Computed values

- Au3Zn (R2), DFT structure at the r2SCAN level, a axis longest and c shortest: r²SCAN + Boltzmann transport with a constant mean free path (remark: not checked against measurements) orbital MR (B ⊥ I, Bλ = 100 T nm, three-axis average) 6.5 %, orbital MR (B ⊥ I, Bλ = 1000 T nm, three-axis average) 120 %, longitudinal Lorentz-force magnetoresistance Δρ/ρ0 (three-axis mean, B × mean free path = 100 T nm) 3.3 %, longitudinal Lorentz-force magnetoresistance Δρ/ρ0 (three-axis mean, B × mean free path = 1000 T nm) 43 %
- filled skutterudite BaPt4Ge12, r2SCAN-optimized geometry: LAK + Boltzmann transport with a constant mean free path (remark: not checked against measurements) orbital MR (B ⊥ I, Bλ = 100 T nm, three-axis average) 5.4 %, orbital MR (B ⊥ I, Bλ = 1000 T nm, three-axis average) 120 %, longitudinal Lorentz-force magnetoresistance Δρ/ρ0 (three-axis mean, B × mean free path = 100 T nm) 2.5 %, longitudinal Lorentz-force magnetoresistance Δρ/ρ0 (three-axis mean, B × mean free path = 1000 T nm) 34 %
- SrAs3 (C2/m), r2SCAN structure, axes c < b < a: LAK + Boltzmann transport with a constant mean free path (remark: not checked against measurements; without dispersion, so weakly bound layers or chains may lie too far apart; its Fermi surface is small, so slight doping could change this greatly) orbital MR (B ⊥ I, Bλ = 100 T nm, three-axis average) 13 %, orbital MR (B ⊥ I, Bλ = 1000 T nm, three-axis average) 440 %, longitudinal Lorentz-force magnetoresistance Δρ/ρ0 (three-axis mean, B × mean free path = 100 T nm) 3.9 %, longitudinal Lorentz-force magnetoresistance Δρ/ρ0 (three-axis mean, B × mean free path = 1000 T nm) 19 %
- Ta5Ge3 (I4/mcm), r2SCAN structure: HSE06 + Boltzmann transport with a constant mean free path (remark: not checked against measurements) orbital MR (B ⊥ I, Bλ = 100 T nm, three-axis average) 5.0 %, orbital MR (B ⊥ I, Bλ = 1000 T nm, three-axis average) 89 %, longitudinal Lorentz-force magnetoresistance Δρ/ρ0 (three-axis mean, B × mean free path = 100 T nm) 2.6 %, longitudinal Lorentz-force magnetoresistance Δρ/ρ0 (three-axis mean, B × mean free path = 1000 T nm) 38 %